Computed values

We ran DFT (PBEsol) on the point defect P_Te in a sheet of GeTiTe3 (1/24 substitution) and found that its density of states within about 0.4 eV of the Fermi level is 0.591 states/eV per atom. When the point defect Ta_Nb in NbRhNi4 in F-43m, No. 216 (1/4 substitution) is calculated with DFT (PBEsol), the density of states within about 0.4 eV of the Fermi level is 1.175 states/eV per atom. When the point defect W_i^{0} in Ta2NbWC2 in P3m1, No. 156 (24-atom supercell) is calculated with HSE06 hybrid DFT, the density of states within about 0.4 eV of the Fermi level is 0.334 states/eV per atom. We ran DFT (PBEsol) on NbMoCr4 in F-43m, No. 216 and found that its density of states within about 0.4 eV of the Fermi level is 1.286 states/eV per atom. When the point defect V_Mg^{0} (site 5 of 7) in Mg14GaSn in Amm2, No. 38 (32-atom supercell) is calculated with DFT-LDA, the density of states within about 0.4 eV of the Fermi level is 0.345 states/eV per atom. When NiTeS2 in R-3m, No. 166 is calculated with HSE06 hybrid DFT, the density of states within about 0.4 eV of the Fermi level is 0.596 states/eV per atom. We ran r2SCAN+D3(BJ) on HfSbSe4 in C2/m, No. 12 and found that its density of states within about 0.4 eV of the Fermi level is 0.287 states/eV per atom. We ran r2SCAN-L on HfIrNi in P2_1/m, No. 11 and found that its density of states within about 0.4 eV of the Fermi level is 0.708 states/eV per atom.